{"compound": "FeAl₂Si₂", "space_group": "#12", "method": "r²SCAN", "E_f [eV atom⁻¹]": -0.06}